Compound & Space group & Case & Method & Lowest zone-center optical phonon frequency (negative if imaginary) [cm-1] \\
\hline
Al$_{4}$AsSb$_{3}$ & #166 & at 1.5 GPa & GGA-PBEsol & 63.36 \\